{"formula": "scandium trialuminide", "sg": "Pm-3m", "case": "L1_2 phase, under uniaxial tensile stress along [210]", "xc": "DFT-r2SCAN", "length of the most stretched Al–Al bond at 0% tensile strain [angstrom]": 2.887, "length of the most stretched Al–Al bond at 1% tensile strain [angstrom]": 2.913, "length of the most stretched Al–Al bond at 2.5% tensile strain [angstrom]": 2.952, "length of the most stretched Al–Al bond at 5% tensile strain [angstrom]": 3.019, "length of the most stretched Al–Al bond at 7.5% tensile strain [angstrom]": 3.088, "length of the most stretched Al–Al bond at 10% tensile strain [angstrom]": 3.160}
{"formula": "purple plague", "sg": "Fm-3m", "case": "CaF2-type, under pure shear stress on (111) along [11-2]", "xc": "DFT-r2SCAN", "remark": "past the first instability in r2SCAN", "Al–Al distance for the most elongated Al–Al neighbor pair under 21% shear strain [angstrom]": 3.356, "Al–Al distance for the most elongated Al–Al neighbor pair under 24.5% shear strain [angstrom]": 3.477, "Al–Al distance for the most elongated Al–Al neighbor pair under 28% shear strain [angstrom]": 3.611, "Al–Al distance for the most elongated Al–Al neighbor pair under 31.5% shear strain [angstrom]": 3.767}
{"formula": "platinum dialuminide", "sg": "Fm-3m", "case": "CaF2-type, [111] compression, all other stresses relaxed to zero", "xc": "DFT-r2SCAN", "remark": "past the first instability in r2SCAN", "Al–Al bond length (most elongated bond, 20% compressive strain) [angstrom]": 3.310, "Al–Al bond length (most elongated bond, 22% compressive strain) [angstrom]": 3.360, "Al–Al bond length (most elongated bond, 24% compressive strain) [angstrom]": 3.427}